Computed values

## double perovskite La2ZnTiO6
hybrid DFT (HSE06) results
HSE06 maximum zone-center phonon frequency without the non-analytical term correction: 712 cm⁻¹
HSE06 integrated intensity of the strongest infrared band: 1771 km/mol per formula unit
HSE06 total integrated infrared absorption intensity per unit volume: 93.99 km/mol per Å³
fraction of the total IR intensity in the strongest line (HSE06): 15 %
wavenumber of the most intense infrared band calculated with HSE06: 189 cm⁻¹